Computed values

Q: What does PBEsol give for La3InO (Pm-3m) (on the lattice of Gd3InO)?
A: The density of states within about 0.2 eV of the Fermi level is 0.568 states/eV per atom.

Q: What does BEEF-vdW give for hexagonal GST225 (strained +1.5% in shear between [1-100] and [0001]) (remark: doubtful: the k-mesh, or the interpolation on it, may be too coarse)?
A: The density of states within about 0.2 eV of the Fermi level is 0.130 states/eV per atom.